DFT results

Crystal	Space group	System	Theory	Remark	Result	experiment
beta-indium monoselenide	P6_3/mmc	Si_In, 1 in every 16 substituted	HSE06+D3(BJ)	doubtful: it includes the strain energy of another functional's geometry	substitution energy 2.00 eV	-
Sn2Cu5Sc	P4/mmm	Y_Sc, 1 in every 4 substituted	r2SCAN	-	N(E) within ~0.4 eV of EF 0.314 states/eV per atom	-
pyrochlore europium hafnate	-	N_O (next to 4 Eu), 1 in every 28 substituted	PBEsol	-	lattice parameter a 10.52 angstrom; average distance from the impurity site to the 4 nearest atoms 2.278 angstrom; change in cell volume per atom 0.019 %	-
TaSb	P2_13	-	mBEEF	-	calculated VBM–CBM gap 0.00 eV	-
Al2Ga3Y	P-3m1	(10-10) surface plane, 15.7 Å thick film	MACE-MPA-0 (machine-learned potential)	-	surface energy σ 0.86 J/m2	-
indium tantalate	C2/m	(001) surface plane, 6.6 Å thick film	r2SCAN	-	valence band maximum below the vacuum level 8.30 eV	-
1T-tin diselenide	P-3m1	-	r2SCAN0	-	calculated maximum gap around the Fermi energy 2.310 eV; calculated electronic gap between occupied and empty levels 2.310 eV	band gap 0.97 eV (trigonal, indirect)
wolframite-type GaTaO4	P2/c	Cr substituting for Ta, 1 in 8	PBEsol	-	total magnetic moment per cell 1 Bohr magnetons; maximum local spin moment 0.834 Bohr magnetons	-
tantalum disilicide	P3_212	-	HISS	-	N(E) within ~0.4 eV of EF 0.237 states/eV per atom	-
SnGeSe4	P-42c	-	BEEF-vdW	doubtful: it includes the strain energy of another functional's geometry	formation enthalpy -0.27 eV atom⁻¹	-
Al2Ga3NP4	-	(010) film, thickness t ≈ 8 Å (ordered-cell indices), As substitution at the outermost P sites	LDA	-	calculated VBM–CBM gap 1.42 eV	-
LaN2	Fm-3m	(110) surface, 8.1 Å film	r2SCAN+SOC	doubtful: the cells may differ in a second way, such as a distortion that only some of them made, so their differences needn't come from the stated change	work function 1.79 eV	-
Al3NP2	P6_3mc	Al_P[0] (site 1 of 2), 48-site supercell, all Δμ = 0 relative to the elemental phases	r2SCAN+D3(BJ)	doubtful	formation energy 4.24 eV	-
CuNiSr2Sb2	P-6m2	Fe_Ni, 1 in every 4 substituted	r2SCAN	-	spin polarisation in the vicinity of the Fermi level 10.08 %; total magnetic moment per cell 2.666 Bohr magnetons; maximum local spin moment 3.059 Bohr magnetons	-
AlAgAu4Mg2	R-3m	(11-20) surface plane, 11.4 Å thick film	r2SCAN	-	avg. NN distance rNN 2.696 angstrom; z_max − z_min of the slab's atomic positions 9.362 angstrom; smallest interatomic separation 2.570 angstrom	-
AlFe5V4	P4/mmm	(110) surface plane, 4.0 Å thick film	PBEsol	doubtful	surface energy σ 2.65 J/m2	-
In3MgCa2Sr2	R3m	-	PET-OMat-S (machine-learned potential)	-	modulus of rigidity (Hill average) 13.96 GPa; Young's modulus E in the Hill approximation 36.05 GPa; maximum zone-centre phonon frequency ω_max of the modelled cell 171.0 cm^-1; energy of mixing ΔE_mix (reference states: Sr4MgIn3 and Ca4MgIn3, both in space group R-3m) 7.390 meV per atom; Poisson's ratio νH in the Hill approximation 0.291; longitudinal sound velocity vl (polycrystalline) 3.409 km s⁻¹	-
La5Ca3Se8	R-3m	V_Ca[0], 32-atom host supercell	r2SCAN	-	N(E) within ~0.4 eV of EF 0.432 states/eV per atom	-
CuY2As2	P6_3/mmc	(11-20) surface plane, 8.1 Å thick film	PBEsol	-	work function 3.67 eV	-
Co4MnTi	F-43m	Al_Co, 1 in every 16 substituted	r2SCAN	doubtful	N(E) within ~0.4 eV of EF 0.862 states/eV per atom; spin polarisation in the vicinity of the Fermi level -44.98 %; total magnetic moment per cell 35.63 Bohr magnetons; maximum local spin moment 3.788 Bohr magnetons	-
tetragonal rutile vanadium dioxide	-	Se_O, 1 in every 16 substituted	mBEEF	doubtful: the cell may not be fully relaxed	spin polarisation in the vicinity of the Fermi level 95.29 %	-
B1 uranium antimonide	-	Hf_U, 1 in every 16 substituted	PBEsol	-	lattice parameter a 6.068 angstrom; average distance from the impurity site to the 6 nearest atoms 2.950 angstrom; change in cell volume per atom -1.146 %	-
FrRuF6	R-3m	(11-20) surface, 4.1 Å film	r2SCAN	-	maximum local spin moment 1.835 Bohr magnetons	-
Ba3SSe2	C2/c	-	r2SCAN	-	calculated maximum gap around the Fermi energy 2.417 eV; calculated electronic gap between occupied and empty levels 2.417 eV	-